Calculated properties

Cs3Pb2P7O21 (space group P-1, triclinic) by r2SCAN shifted to the HSE06 gap -> onset of direct absorption at 1 per μm 6.45 eV, theoretical onset above band gap 0.02 eV, onset of direct absorption at 10 per μm 6.60 eV, direct absorption at 589 nm 0.00 per μm, efficiency of an ideal solar cell 0.5 μm thick by direct absorption 0.0 %
AlPaVO6 (space group P312, trigonal) by r2SCAN shifted to the HSE06 gap -> onset of direct absorption at 1 per μm 2.91 eV, theoretical onset above band gap 0.16 eV, onset of direct absorption at 10 per μm 3.06 eV, direct absorption at 589 nm 0.00 per μm, efficiency of an ideal solar cell 0.5 μm thick by direct absorption 4.7 %
CdAl2Br8 (space group C2/m, monoclinic) by r2SCAN+rVV10 shifted to the HSE06 gap -> onset of direct absorption at 1 per μm 4.59 eV, theoretical onset above band gap 0.23 eV, onset of direct absorption at 10 per μm 4.94 eV, direct absorption at 589 nm 0.00 per μm, efficiency of an ideal solar cell 0.5 μm thick by direct absorption 0.0 %
C4H14N2O7S2Zn (space group P-1, triclinic) by r2SCAN+rVV10 shifted to the HSE06 gap -> onset of direct absorption at 1 per μm 6.30 eV, theoretical onset above band gap 0.04 eV, onset of direct absorption at 10 per μm 6.43 eV, direct absorption at 589 nm 0.00 per μm, efficiency of an ideal solar cell 0.5 μm thick by direct absorption 0.0 %
Na3Tm2BiTe6 (space group C2/m) by r2SCAN+rVV10 shifted to the HSE06 gap (remark: 4f levels left out) -> onset of direct absorption at 1 per μm 2.81 eV, theoretical onset above band gap 0.21 eV, onset of direct absorption at 10 per μm 2.93 eV, direct absorption at 589 nm 0.00 per μm, efficiency of an ideal solar cell 0.5 μm thick by direct absorption 6.4 %
Tl2Pb2NpO6 (space group C2/m) by r2SCAN shifted to the HSE06 gap -> onset of direct absorption at 1 per μm 3.48 eV, theoretical onset above band gap 0.62 eV, onset of direct absorption at 10 per μm 3.80 eV, direct absorption at 589 nm 0.00 per μm, efficiency of an ideal solar cell 0.5 μm thick by direct absorption 2.4 %
RbVO2(SO4)·3H2O (space group P21) by r2SCAN shifted to the HSE06 gap -> onset of direct absorption at 1 per μm 4.75 eV, theoretical onset above band gap 0.06 eV, onset of direct absorption at 10 per μm 4.97 eV, direct absorption at 589 nm 0.00 per μm, efficiency of an ideal solar cell 0.5 μm thick by direct absorption 0.0 %
Rb2NaCdCl5 (space group Cmc2_1, orthorhombic) by r2SCAN+rVV10 shifted to the HSE06 gap -> onset of direct absorption at 1 per μm 5.10 eV, theoretical onset above band gap 0.18 eV, onset of direct absorption at 10 per μm 5.89 eV, direct absorption at 589 nm 0.00 per μm, efficiency of an ideal solar cell 0.5 μm thick by direct absorption 0.0 %
BaAlCl5 (space group C2/c) by r2SCAN+rVV10 shifted to the HSE06 gap -> onset of direct absorption at 1 per μm 6.29 eV, theoretical onset above band gap 0.23 eV, onset of direct absorption at 10 per μm 7.02 eV, direct absorption at 589 nm 0.00 per μm, efficiency of an ideal solar cell 0.5 μm thick by direct absorption 0.0 %
KErMo2O8 (space group Pbcn, orthorhombic) by r2SCAN shifted to the HSE06 gap (remark: 4f levels left out) -> onset of direct absorption at 1 per μm 5.21 eV, theoretical onset above band gap 0.23 eV, onset of direct absorption at 10 per μm 5.45 eV, direct absorption at 589 nm 0.00 per μm, efficiency of an ideal solar cell 0.5 μm thick by direct absorption 0.0 %
Ta2O3(SeO3)2 (space group P2_1/c, monoclinic) by r2SCAN shifted to the HSE06 gap -> onset of direct absorption at 1 per μm 4.71 eV, theoretical onset above band gap 0.05 eV, onset of direct absorption at 10 per μm 4.86 eV, direct absorption at 589 nm 0.00 per μm, efficiency of an ideal solar cell 0.5 μm thick by direct absorption 0.0 %
UGeO4 (space group I4_1/amd, tetragonal) by r2SCAN+U shifted to the HSE06 gap -> onset of direct absorption at 1 per μm 3.32 eV, theoretical onset above band gap 0.25 eV, onset of direct absorption at 10 per μm 5.58 eV, direct absorption at 589 nm 0.00 per μm, efficiency of an ideal solar cell 0.5 μm thick by direct absorption 2.0 %